Calculated properties

compound	system	theory	remark	result
amorphous HfO2 with 6.7 OH per nm²	reaction O-H* + Hf(MeCp)2Me2 → O-Hf(MeCp)Me2* + MeCpH (Hf(MeCp)2Me2 = dimethylbis(methylcyclopentadienyl)hafnium) at a full inhibitor layer of acetylacetone (enol) (bound by Hacac + OH* → C5H7O2* + H2O; 3.3 per nm²), less one molecule per cell,, 1.19 nm² cell, gas at 10 Pa	transition-state theory on rev-vdW-DF2//r2SCAN+rVV10	not checked against measurements; from a constrained structure, not a true saddle; one patch of a glass that a learned potential made; the final products' energy is unknown; with estimated vibrations	log10(r$_{net}$ / s⁻¹) per site at 150 °C, competing reactions neglected -44.4; log10(r$_{net}$ / s⁻¹) per site at 250 °C, competing reactions neglected -36.4; log10(r$_{net}$ / s⁻¹) per site at 350 °C, competing reactions neglected -31.0
pristine Ru(0001)	reaction Hf(NMe2)4 → C8H23HfN4* + H* (by C-H scission; Hf(NMe2)4 = tetrakis(dimethylamido)hafnium) at a full inhibitor layer of butylsilane (bound by SiH3(nBu) → SiC4H10* + H2; 6.3 per nm²), less one molecule per cell,, 1.57 nm² cell, gas at 10 Pa	transition-state theory on r2SCAN+rVV10	not checked against measurements; a surface atom is drawn up, over an unknown barrier; from a constrained structure, not a true saddle; the final products' energy is unknown; the reference layer relaxed to a lower form; with estimated vibrations	log10(r$_{net}$ / s⁻¹) per site at 150 °C, competing reactions neglected -64.9; log10(r$_{net}$ / s⁻¹) per site at 250 °C, competing reactions neglected -53.8; log10(r$_{net}$ / s⁻¹) per site at 350 °C, competing reactions neglected -46.2
pristine W(110)	reaction MoCl5 → MoCl4* + Cl* at a full inhibitor layer of imidazole (bound by imidazole → C3H3N2* + ½ H2; 6.1 per nm²), less one molecule per cell,, 1.48 nm² cell, gas at 10 Pa	transition-state theory on optB88-vdW//r2SCAN+rVV10	not checked against measurements; each molecule is taken to wait as the bound ion; the adsorbed precursor is ionized, so this holds only at about one per cell; the inhibitors move aside, over an unknown barrier; the product can fall back, so it assumes a further step that takes 1 s; with estimated vibrations	log10(r$_{net}$ / s⁻¹) per site at 250 °C, competing reactions neglected -6.3; log10(r$_{net}$ / s⁻¹) per site at 400 °C, competing reactions neglected -5.1; log10(r$_{net}$ / s⁻¹) per site at 550 °C, competing reactions neglected -4.3
bare (100) face of TiN	reaction Mo(CO)6 → Mo(CO)5* + CO* at a full inhibitor layer of iodoethane (bound by EtI → C2H5* + I*; 1.7 per nm²), less one molecule per cell,, 1.78 nm² cell, gas at 10 Pa	transition-state theory on r2SCAN+rVV10	not checked against measurements; from a constrained structure, not a true saddle; its electronic state is in doubt; the product can fall back, so it assumes a further step that takes 1 s; with estimated vibrations	log10(r$_{net}$ / s⁻¹) per site at 150 °C, competing reactions neglected -3.3; log10(r$_{net}$ / s⁻¹) per site at 250 °C, competing reactions neglected -3.5; log10(r$_{net}$ / s⁻¹) per site at 350 °C, competing reactions neglected -5.3
product state of O-H* + Ru(cymene)(chd) → O-Ru(cymene)(chd·H)* on amorphous SiO$_2$ with 4.1 OH per nm²	reaction Ru(cymene)(chd·H)* + H2 → Ru(chd·H)(H2)* + cymene (with further changes of bonds), 1.45 nm² cell, gas at 10 Pa	transition-state theory on rev-vdW-DF2//r2SCAN+rVV10	not checked against measurements; a lower path may exist; one patch of a glass that a learned potential made; other bonds change too; the precursor's own reaction is doubtful; the saddle covers only part of the step; the slab has a lower form; with estimated vibrations	log10(r$_{net}$ / s⁻¹) per site at 150 °C, competing reactions neglected -10.1; log10(r$_{net}$ / s⁻¹) per site at 250 °C, competing reactions neglected -7.3; log10(r$_{net}$ / s⁻¹) per site at 350 °C, competing reactions neglected -5.4; log10(r$_{net}$ / s⁻¹) per site at 450 °C, competing reactions neglected -4.0